Calculated properties

When epsilon-SnCu3 (Pmmn, No. 59) is calculated with MACE-MPA-0 (machine-learned potential), the lowest optical phonon at the zone centre (negative if imaginary) is 83.12 cm⁻¹.

We ran vdW-DF-cx on Cu2AgAu (P4/mmm, No. 123) and found that its volume is 14.3 Å³ per atom.

We ran optB88-vdW on Au4Al3 (I4/mmm) and found that its volume is 17.4 Å³ per atom.

When CsSiS3 (P-1) (on the lattice of CsSiSe3) is calculated with DFT-HSE06, the lowest optical phonon at the zone centre (negative if imaginary) is 24.39 cm⁻¹.

We ran vdW-DF-cx on Rb2NaBaF6 (Fm-3m) (remark: without LO-TO splitting) and found that its highest zone-center phonon is 377 cm⁻¹.

When Al9NbTi2 (Fmmm, No. 69) is calculated with DFT-r2SCAN, the phonon-limited resistivity at 300 K is 15.2 μΩ cm.

When Ag5In (P4/mmm) is calculated with DFT (LDA), the density of states within about 0.2 eV of the Fermi level is 0.287 states/eV per atom.

We ran DFT-PBEsol on GaYSe2 (R-3m, No. 166) and found that its elastic constant C44 is 37.31 GPa, its Poisson's ratio (Hill average) is 0.223, its longitudinal speed of sound in a polycrystal is 3.954 km/s, its transverse speed of sound in a polycrystal is 2.360 km/s and its elastic Debye temperature is 265.4 K.